## tetragonal Na3SbS4 (P-421c)
r2SCAN+rVV10 results
D_calc: 2.92 g/cc
energy above the convex hull of competing phases: -20 meV/atom
cohesive energy per atom: 3.26 eV per atom

## AuPd3Ba6 (P2_1/m, monoclinic)
r²SCAN results
D_calc: 5.76 g/cc
energy above the convex hull of competing phases: 28 meV/atom
cohesive energy per atom: 3.32 eV per atom
electronic DOS g(EF): 0.64 per eV per atom

## H9O49PbFe5S12 (P1, triclinic)
r2SCAN+U results
D_calc: 2.92 g/cc
energy above the convex hull of competing phases: 11 meV/atom

## NpLi2Ge2 (I4/mmm, tetragonal)
r²SCAN results
D_calc: 6.91 g/cc
energy above the convex hull of competing phases: 12 meV/atom
cohesive energy per atom: 3.56 eV per atom
electronic DOS g(EF): 0.26 per eV per atom

## GaCa4NaAs2Te3 (P2_1/c, monoclinic)
r2SCAN+rVV10 results
D_calc: 4.25 g/cc
energy above the convex hull of competing phases: 31 meV/atom
cohesive energy per atom: 3.85 eV per atom

## Ga10Zn6Ge9N26 (P3, trigonal)
r²SCAN results
D_calc: 5.95 g/cc
energy above the convex hull of competing phases: 43 meV/atom
cohesive energy per atom: 4.25 eV per atom

## PtBi2O4 (P4/ncc, tetragonal)
r2SCAN+rVV10 results
D_calc: 10.26 g/cc
energy above the convex hull of competing phases: 39 meV/atom
cohesive energy per atom: 4.33 eV per atom
electronic DOS g(EF): 0.16 per eV per atom

## Y2HgMn4Te4O24 (P-1)
r2SCAN+U results
D_calc: 5.66 g/cc
energy above the convex hull of competing phases: 1 meV/atom